Simulation summary

Task: estimate the DFT-HSE06 result for interstitial Ta in cubic La2O3 (Ia-3) (remark: a lower state may be missing; this method missed its lab check).
Answer: max. stable charge state q 5 e and lowest stable defect charge state -1 e

Task: estimate the DFT-HSE06 result for O_i in ordered GeSe0.75S0.25 (P-1) (an ordered alloy) (remark: a further charge may be stable; a lower state may be missing; this method missed its lab check).
Answer: max. stable charge state q 0.00 e and lowest stable defect charge state -2 e